RPBE//rev-vdW-DF2 predicts that the reaction Me-amd* → CH3NC(CH3)NCH2* + H* on Ru(10-15) precovered with 23.6 B per nm² (1.35 nm² cell, Me-amd: N,N'-dimethylacetamidinate) (remark: the surface itself rearranges; the barrier may be far too high, as the path may not begin at the reactant's lowest pose; the search may have missed a lower arrangement of the layer; the barrier may be too low, as DFT didn't follow the whole path) has an activation barrier for the back reaction starting from separately adsorbed products of 2.47 eV.
optB88-vdW//rev-vdW-DF2 gives dissociation of adsorbed SiH2I2 into SiH2I* and I* on Ni-terminated δ-Ni2Si(100) (lattice parameters b < a < c) bearing 5.7 Cl atoms per nm² (1.05 nm² of surface per periodic cell) (remark: the same calculation in rev-vdW-DF2 missed its lab check on clean surfaces' barriers) an activation barrier for the back reaction starting from separately adsorbed products of 1.59 eV, a transition-state level on the energy profile, with the gas-phase reactant as zero of -1.06 eV and a coverage-induced shift of the transition-state energy from its clean-surface value, both relative to the gas phase of 1.20 eV.
r2SCAN+rVV10//rev-vdW-DF2 predicts that the reaction HCN* → CH* + N* on Al/Co-terminated CoAl(110) precovered with 14.3 Al per nm² (0.91 nm² cell) (remark: the same calculation in rev-vdW-DF2 missed its lab check on clean surfaces' barriers; the surface itself rearranges; the slab's lower magnetic state isn't used) has an activation barrier for the back reaction starting from separately adsorbed products of 2.62 eV.
rev-vdW-DF2 predicts that the reaction Si3H8* → SiH3SiH2* + SiH3* on Co/Si-terminated CoSi(100) precovered with 1.9 (EtCp) per nm² (1.56 nm² cell) (remark: this method missed its lab check on clean surfaces' barriers) has an activation barrier for the back reaction starting from separately adsorbed products of 1.44 eV and a transition-state level on the energy profile, with the gas-phase reactant as zero of -2.49 eV.
RPBE//rev-vdW-DF2 predicts that WCl* dissociation into W* and Cl* on I-precovered, Si-terminated tetragonal WSi2(112) (4.8 I/nm²) (1.24 nm² of surface per periodic cell) (remark: the surface itself rearranges; the layer rearranges into a higher form than its reference, and a lower one may exist; the saddle has no imaginary mode on a rigid slab) has an activation barrier for the back reaction starting from separately adsorbed products of 0.27 eV.
rev-vdW-DF2 gives the reaction Si2H6* → 2 SiH3* on Si-terminated IrSi(011) (axes b < a < c) precovered with 2.5 CH2CHCH2 per nm² (1.57 nm² of surface per periodic cell) (remark: this method missed its lab check on clean surfaces' barriers; the path may rise further; only an estimate, as no saddle converged) an activation barrier for the back reaction starting from separately adsorbed products of 3.22 eV.
optB88-vdW//rev-vdW-DF2 predicts that dissociation of adsorbed SiH2I2 into SiH2I* and I* on Si-terminated TaSi2(10-12) bearing 3.9 N(CH3)2 per nm² (1.53 nm² of surface per periodic cell) (remark: the same calculation in rev-vdW-DF2 missed its lab check on clean surfaces' barriers; the surface itself rearranges; the layer rearranges into a higher form than its reference, and a lower one may exist; an adsorbed state may be short-lived; only an estimate, as no saddle converged) has an activation barrier for the back reaction starting from separately adsorbed products of 1.45 eV.
r2SCAN+rVV10//rev-vdW-DF2 predicts that the decomposition of AlH(CH3)2* to Al(CH3)2* + H* over Al/Ni-terminated NiAl(110) in the presence of coadsorbed CH3 (7.5 nm⁻²) (0.94 nm² of surface per periodic cell) (remark: the same calculation in rev-vdW-DF2 missed its lab check on clean surfaces' barriers; the layer rearranges into a higher form than its reference, and a lower one may exist; an adsorbed state may be short-lived; the layer rearranges into a lower form than its reference; the layer has a lower arrangement that the search missed; counts from the reactant's rearranged layer; the top may be too high, as its layer is in a higher form than the reactant's) has an activation barrier for the back reaction starting from separately adsorbed products of 0.16 eV.